Simulation summary

Compound & Space group & System & Functional & Remark & Result \\
\hline
Zr$_2$Al$_3$ & - & (110) slab, about 9 Å thick ({210} on the underlying cubic axes), with Sn for the outermost Al & DFT-HSE06 & - & computed band gap 0.00 eV \\
cubic RbVN$_2$ & Fd$\bar{3}$m & - & DFT-HSE06 & doubtful & computed widest gap near the Fermi level 1.319 eV; computed gap between filled and empty levels 1.319 eV \\
CeGaO3 & R-3c & - & MVS & - & largest spin moment on one atom 1.099 μB \\
trigonal SrMn$_2$Sb$_2$ & P$\bar{3}$m1 & sulfur substitutional on antimony (SSb), 1 in 12 & DFT-PBEsol & doubtful & net spin moment of the cell 0.098 μB; largest spin moment on one atom 3.741 μB \\
TiPt$_2$Al & - & (110) slab, about 8 Å thick, with In for the outermost Al & DFT-r2SCAN & - & density of states within about 0.2 eV of the Fermi level 0.570 states/eV per atom; spin polarisation near the Fermi level 8.56 %; largest spin moment on one atom 0.701 μB \\
monoclinic Cd$_5$InHg$_2$Zn$_4$S$_{12}$ & Cm & close pair & DFT-r2SCAN & doubtful & interaction energy of the pair (negative for attraction) 0.169 eV \\
monoclinic LiCaGaN$_2$(010) slab & P2$_1$/c & 13.8 Å film & PBEsol+D3 & doubtful: it includes the strain energy of another functional's geometry & surface energy 1.85 J/m² \\
In2PbF4 & I4/mmm & sheet, 1 layer & vdW-DF3-opt1 & - & energy of formation -2.00 eV per atom \\
In3GaN2As2 & Cm & (010) surface, 3.8 Å film & DFT-PBEsol & - & ionization potential 5.34 eV \\
TiNiZnIn & F-43m & - & DFT-PBEsol & - & energy of formation -0.22 eV per atom \\
cubic Sr$_6$Mg$_2$N & Fm$\bar{3}$m & neutral strontium antisite on the magnesium site (SrMg), 36-atom cell & DFT-r2SCAN & - & mean outward shift of the defect site's first shell of neighbours 0.144 Å; largest shift of a host atom 0.144 Å \\
orthorhombic Al$_5$P$_2$Sb$_3$ & Imm2 & - & DFT-r2SCAN & - & hole mass (harmonic mean over directions) 0.321 m_e \\
Hf2V2C3N & Pmmm & neutral V vacancy (next to 4 C and 2 N), 32-atom cell & DFT-r2SCAN & - & mean outward shift of the defect site's first shell of neighbours 0.134 Å; largest shift of a host atom 0.188 Å \\
HgZn5Se3Te3 & Cm & I substituting for Te (site 2 of 3), 1 in 9 & DFT (LDA) & - & computed widest gap near the Fermi level 0.379 eV; computed gap between filled and empty levels 0.000 eV \\
cubic TbB$_6$ & Pm$\bar{3}$m & - & DFT-PBEsol & - & spin polarisation near the Fermi level -90.39 %; largest spin moment on one atom 5.603 μB \\
orthorhombic Au$_4$InBi & Cmcm & - & DFT-r2SCAN & - & energy of formation -0.04 eV per atom \\
tetragonal Ta$_4$W$_5$Mo(110) slab & P4/mmm & 6.8 Å film & DFT-r2SCAN & - & mean distance to the nearest neighbour 2.730 Å; distance between the film's outermost nuclei 4.518 Å; shortest distance between two atoms 2.661 Å \\
triclinic InAl$_2$AsSb$_2$ & P1 & neutral oxygen interstitial (O$_{i}$), 48-atom cell, from the pure elements & MACE-MPA-0 (machine-learned potential) & - & defect formation energy -2.70 eV \\
NbNi2Al5 & C2/m & Fe substituting for Ni, 1 in 8 & vdW-DF2 & doubtful: it includes the strain energy of another functional's geometry & substitution energy 0.61 eV \\
AlB2-type TiB$_2$(10$\bar{1}$1) slab & - & 12.1 Å film & MS0 & doubtful: it includes the strain energy of another functional's geometry & surface energy 3.18 J/m² \\
trigonal RuCo$_2$Ag & P3m1 & - & DFT-PBEsol & - & density of states within about 0.4 eV of the Fermi level 1.027 states/eV per atom; spin polarisation near the Fermi level -13.31 %; largest spin moment on one atom 1.717 μB \\
tetragonal LaPt$_4$ & I4/mmm & - & optB88-vdW & doubtful: it includes the strain energy of another functional's geometry & energy of formation -0.56 eV per atom \\
Ir4Ni & R-3m & (10-11) surface, 9.3 Å film & DFT-r2SCAN & - & surface energy 2.99 J/m² \\
monoclinic ZrSnS$_4$ & P2$_1$/m & 2D slab, 1 layer & DFT (LDA) & - & electron affinity 5.49 eV \\
monoclinic Sr$_8$Te$_5$Se & C2/m & - & DFT-PBEsol & - & volume 38.5 Å³ per atom \\
ZrSnPtS6 & Cm & sheet, 1 layer & HSE03 & - & electron affinity 4.96 eV \\
orthorhombic TaRh$_6$Pt$_5$ & Cmmm & - & DFT-r2SCAN & - & density of states within about 0.4 eV of the Fermi level 1.101 states/eV per atom \\
cubic AgAt(110) slab & F$\bar{4}$3m & 9.4 Å film & HLE17 & - & ionization potential 7.09 eV \\
trigonal Pt$_2$AuZn$_7$ & P3m1 & nickel substitutional on platinum (NiPt) (8-fold site), 1 in 6 & r²SCAN+rVV10 & - & substitution energy 1.47 eV \\
cubic PdNiIn$_2$(110) slab & Fm$\bar{3}$m & 9.0 Å film & DFT-PBEsol & - & surface energy 0.97 J/m² \\
trigonal Rb$_3$K$_3$Pd$_3$SiC$_5$ & P3 & far pair & LC-ωPBE & - & computed widest gap near the Fermi level 5.634 eV; computed gap between filled and empty levels 5.634 eV \\
rhombohedral CoAuSn$_6$ & R$\bar{3}$ & silver substitutional on gold (AgAu), 1 in 4 & DFT-r2SCAN & - & lattice constant a 6.411 Å; lattice constant c 16.18 Å; mean distance from the doped site to its 6 nearest neighbours 2.884 Å; change in volume per atom 0.202 % \\